MACE-MPA-0 (machine-learned potential) gives tetragonal TiCo2Al2 (I4/mmm) (remark: doubtful: it relaxed to a cell whose proportions differ from the given one's by over 8%) a ΔH_f of -0.37 eV atom⁻¹. optB88-vdW gives monoclinic SrCa3Cl4Br4 (Cm) a ΔH_f of -2.58 eV atom⁻¹.